DFT results

Task: estimate the r2SCAN meta-GGA result for the W-Ru compound WRu3 (P-6m2, hexagonal) (temperature: 300 K) (remark: metallic, and in good metals electrons carry most of the heat; the lattice part leaves out scattering by electrons, so may be too high).
Answer: electronic thermal conductivity from the Wiedemann–Franz law at 300 K 40 W/m-K, lattice contribution to the thermal conductivity 18 W/m-K, isotope-pure lattice thermal conductivity (LTC) 22 W/m-K, κph with boundary scattering for 100 nm grains 13 W/m-K, lattice contribution to the thermal diffusivity 6.5 mm²/s, isochoric volumetric heat capacity 2.77 MJ/(m³ K) and anharmonic phonon linewidth as a percentage of phonon frequency (weighted by heat capacity) 0.40

Task: estimate the r2SCAN meta-GGA result for ordered Cd0.5Zn0.5S (Pna21, orthorhombic).
Answer: constant-volume specific heat capacity at 298 K 0.378 J g⁻¹ K⁻¹

Q: What does r2SCAN+U and HSE06 give for MoF3 (molybdenum(III) fluoride) (Pm-3m, cubic)?
A: The total (electronic + ionic) dielectric constant is 4.4.

Q: What does r2SCAN with spin–orbit coupling give for As2Ba5OS (Cmc21, orthorhombic) (remark: The undoped crystal's own electrons and holes change the coefficient by 10 μV/K or more up to 10¹⁸ per cm³ at 900 K, and the second set's often at heavier doping and lower temperature too. Those values hang on the gap, and on giving electrons and holes the same relaxation time. r2SCAN usually makes a gap too narrow. HSE06 gives these bands a gap of 1.12 eV)?
A: The thermopower S (undoped, T = 600 K) is -78 μV K⁻¹ and the thermopower S (undoped, T = 900 K) is -118 μV K⁻¹.